Computed values

[a collision-limit estimate on r2SCAN-D4//PBE0-D3(BJ)] the gas-phase reaction HfF4(NMe3) → HfF4 + NMe3 (remark: not checked against measurements): log10 of an upper bound on the high-pressure rate constant in s⁻¹ at 200 °C = 6.0, log10 of an upper bound on the high-pressure rate constant in s⁻¹ at 300 °C = 8.1, log10 of an upper bound on the high-pressure rate constant in s⁻¹ at 400 °C = 9.6
[transition-state theory with Eckart tunneling on ωB97M-V//ωB97X-D3(BJ)] the gas-phase abstraction MoF6 + H → MoF5 + HF (remark: not checked against measurements): log10 of the high-pressure-limit rate constant (cm³ molecule⁻¹ s⁻¹) at 100 °C = -14.2, log10 of the high-pressure-limit rate constant (cm³ molecule⁻¹ s⁻¹) at 200 °C = -13.3, log10 of the high-pressure-limit rate constant (cm³ molecule⁻¹ s⁻¹) at 300 °C = -12.6, log10 of the high-pressure-limit rate constant (cm³ molecule⁻¹ s⁻¹) at 400 °C = -12.1
[TASK on r2SCAN geometries] SiGe (F-43m) with a substitutional boron concentration of 1.5×10²¹ cm⁻³ (6.25% of the germanium sublattice), ordered alloy, periodic array of neutral dopants, at the undoped r2SCAN lattice, no spin-orbit coupling (remark: not checked against measurements): energy separation of the L valley from the lowest conduction band minimum in the undoped crystal = 0.541 eV, L-valley energy relative to the conduction band edge (doped minus undoped) = -0.010 eV
[B2GP-PLYP-D3(BJ)//ωB97X-D3(BJ)] gaseous Ti(NEt2), name: (diethylamido)titanium (remark: not checked against measurements): vertical electron detachment energy of the anion = 0.72 eV
[scalar-relativistic r2SCAN] isolated neutral O–Ar atom pair, lowest electronic state found, classical scattering by the repulsive part of the potential, by centre-of-mass energy (remark: not checked against measurements): σm at 100 eV = 2.04 Å², σm at 300 eV = 1.21 Å², σm at 1000 eV = 0.528 Å², σm at 3000 eV = 0.209 Å²
[CCSD(T)//ωB97X-D3(BJ)] the gas-phase dissociative electron attachment e⁻ + SnF2Br → SnFBr + F⁻ (remark: not checked against measurements): minimum energy thermochemically required for the reaction at 0 K = -0.53 eV
[PBEsol on r2SCAN+rVV10 geometries] free-standing (101) slab of polar orthorhombic (Pca21) ZrO2 with 4 cation layers, polar axis c, bare (remark: not checked against measurements; includes the effect of the field from its faces' net charge): surface excess energy per unit area relative to the parent crystal, averaged over both sides = 1.619 J m-2, E_rel (reference: bulk monoclinic P21/c) = 989.1 meV per cation
[rev-vdW-DF2] Si(001)-2×1 surface without adsorbates, band of the bend of SiH bonded to C and two Si (the lower in wavenumber of 2 such; one mode per cell) at the reacting site after the step SiH4(g) → SiH3* + H* (at the two atoms of one dimer (bare Si and bare C)), 2.4 nm² cell (remark: not checked against measurements; the product may have lower forms): infrared band strength per cell for out-of-plane polarisation = 0.0 km/mol
[RPBE-D3//r2SCAN+rVV10] Mo(CO)6 adsorbed on amorphous Si3N4 with 4.3 NH2 and 4.3 NH per nm², coverage 0.86 per nm², intact (remark: not checked against measurements; one small patch, and a learned potential made the glass; the surface is metastable, as it has a lower form; at best metastable, as a reacted form is lower in r2SCAN+rVV10): energy of adsorption, negative when adsorption is favorable = -0.56 eV
[r2SCAN on r2SCAN+rVV10 geometries] uncovered (110) face of molybdenum, Si atom (bonded to 2 N and 2 C) of intact adsorbed SiMe2(NMe2)2, coverage 0.89 per nm² (remark: at best metastable, as a reacted form is lower; the hole is probably overscreened in this small cell): q_Bader(Si) with the core hole (hole charge included) = 2.24 e, Bader electrons gained by the adsorbate upon core-hole creation (overestimates the charge transfer) = 0.52
[transition-state theory on optB88-vdW//r2SCAN+rVV10] methylated amorphous SiO2 with 2.8 Si-CH3/nm² and 1.4 OH/nm² (model of SiOCH), reaction O-H* + Mo(MeCp)(CO)2(NO) → O-Mo(CO)2(NO)* + MeCpH (Mo(MeCp)(CO)2(NO) = dicarbonyl(methylcyclopentadienyl)(nitrosyl)molybdenum), 1.45 nm² cell, gas at 10 Pa (remark: r2SCAN+rVV10 missed its lab check on sticking probabilities; one patch of a glass that a learned potential made; the slab may have a lower form): Arrhenius activation energy for reaction from the adsorbed state (250 °C) = 1.22 eV, log10 of the first-order rate constant for reaction of the adsorbed species, in s⁻¹, at 250 °C = 0.8, log10(k_−1/s⁻¹) for the reverse step at 250 °C = 8.2, log10 of the reactive sticking probability at 250 °C = -9.1
[LAK on r2SCAN geometries] amorphous In-Zn oxide (In:Zn = 2:1), O atom (bonded to 3 In; 3.70 Å from the defect) at an O vacancy (charge +2; the missing O was bonded to 3 In; nearest metals In at 2.1 Å, In at 2.6 Å, In at 3.4 Å, In at 3.5 Å and In at 3.5 Å) (remark: such values missed their lab check; a learned potential made the glass; the sign means little, as η is near 1): C_Q(¹⁷O) = -4.67 MHz
[ωB97M-V without VV10//ωB97X-D3(BJ)] gaseous SbEt2, name: diethylantimony: electric dipole moment = 0.93 D
[vdW-DF2] SiH2(NHtBu)2 adsorbed on bare NiSi(010), in the setting Pnma, whose b is the shortest axis, coverage 0.44 per nm², intact (remark: the thin slab distorts; the surface is metastable, as it has a lower form): d_min(Si_ads-Ni_surf) = 2.32 Å
[rev-vdW-DF2] the reaction CH3CH2CH2CH* → CH3CH2CH2C* + H* on Al/Ir-terminated IrAl(110) (remark: this method missed its lab check): activation energy (Ea) relative to the adsorbed reactant state = 0.59 eV
[r2SCAN+rVV10] initially bare Si0.5Ge0.5(100), with buckled dimers (p(2×2)), after adsorbing 4.9 F per nm², 1.23 nm² cell (remark: a rebuilt layer, which a real surface needn't reach; one random arrangement of the alloy): Bader charge before modification (mean), lifted surface Si bonded to 3 added F = 0.21 e, average Bader charge after modification on lifted surface Si bonded to 3 added F = 2.12 e
[r2SCAN] a-InGaZnO4 at a low density of 5.24 g/cm³, O atom (bonded to 3 In; 3.16 Å from the defect) at interstitial H (charge -1; as H on metal; nearest metals Zn at 1.6 Å, Zn at 2.6 Å, Ga at 2.7 Å, Zn at 3.1 Å and In at 3.1 Å) (remark: such values missed their lab check; a learned potential made the glass; usually not the lowest form at this charge): C_Q(¹⁷O) = 4.85 MHz, asymmetry ηQ of the quadrupole coupling tensor = 0.52
[LDA] P42/nmc-phase HfO2 with 12.5% Si on the cation sublattice, dopants filling neighbouring cation planes one by one, the planes normal to the b axis of the polar phase, stress-free, Hf28Si4O64 cell (remark: the same calculation in r2SCAN+rVV10 missed its lab check; the monoclinic phase is strongly distorted): energy above the monoclinic phase = -11.0 meV per formula unit
[RPBE//rev-vdW-DF2] the reaction Al(N(CH3)2)3* + TiI4* → Al(N(CH3)2)3I* + TiI3* on Al-terminated γ-TiAl(110) (remark: this method puts whole depositions too far uphill; may include the slab's own magnetism; an adsorbed state has a lower form, perhaps behind a barrier): energy of reaction with all species adsorbed separately = -0.75 eV
[r2SCAN] a-InGaZnO (In:Ga:Zn = 5:1:6), interstitial H (charge +1) (remark: not checked against measurements; a learned potential made the glass; without the cell's charged background, about 0.2 eV higher per unit of positive charge; with the core hole its sign may differ; some sites include a lasting rearrangement of the glass): initial-state O 1s BE shift (avg. over non-OH O within 4 Å of the defect vs. same atoms without it, avg. of 16 sites) = 0.08 eV, minimum over 16 defect sites of the mean initial-state O 1s core-level binding-energy shift of non-hydroxyl O atoms within 4 Å of the defect, relative to the same atoms without the defect = 0.00 eV, defect-induced change in the average initial-state 1s binding energy of the same non-hydroxyl oxygen atoms within 4 Å of the defect (maximum across 16 sites) = 0.21 eV
[r2SCAN+rVV10] porous organosilica glass (SiCOH) with Me/Si = 2/3 (simulation cell: Si27C18O45H54), one CO2 molecule, at one cell's bottleneck, centred 2.5 Å from the nearest atom of the undisturbed glass, closest contact O to H 2.64 Å, at the transition state (remark: the glass is a bond-switching model; one of the path's saddles is unconfirmed, so the barrier may be too low): molecular Bader charge = -0.01 e, maximum bond length in the molecule = 1.170 Å, maximum displacement d_max of any glass atom = 0.29 Å, glass-network distortion energy ΔE_dist = 0.01 eV
[r2SCAN] amorphous indium-gallium oxide (1:2 In:Ga), Ga atom (neighbours O at 1.89, 1.91 and 2.02 Å; H at 1.79 Å; nearest metal In at 2.79 Å; 1.54 Å from the defect) at an O vacancy holding one H (charge -1; as H on metal; the missing O was bonded to 2 In and 1 Ga; nearest metals Ga at 1.5 Å, In at 2.0 Å, In at 2.4 Å, Ga at 3.0 Å and Ga at 3.4 Å) (remark: such values missed their lab check; a learned potential made the glass; metals trap two of the electrons, and in HSE06 such forms are almost never as stable as charge +1): quadrupole interaction constant C_Q of the ⁷¹Ga nucleus = 13.6 MHz, asymmetry ηQ of the quadrupole coupling tensor = 0.55
[LAK on r2SCAN geometries] amorphous In-Ga-Zn oxide (In:Ga:Zn = 1:1:2), O atom (bonded to 2 In and 2 Zn; 3.79 Å from the defect) at interstitial H (charge -1; as a hydroxyl; nearest metals Zn at 2.4 Å, Zn at 2.5 Å, In at 2.7 Å, Zn at 2.8 Å and Zn at 3.3 Å) (remark: such values missed their lab check; a learned potential made the glass; metals trap two of the electrons, and in HSE06 such forms are almost never as stable as charge +1; includes a lasting rearrangement of the glass): C_Q(¹⁷O) = 1.95 MHz
[LDA] polar orthorhombic (Pca21) HfO2 with Ce on 6.25% of the cation sites, with the dopants filling adjacent cation planes in turn, normal to the polar phase's b axis, stress-free, Hf30Ce2O64 cell (remark: not checked against measurements): computed band gap (counting any defect levels) = 2.19 eV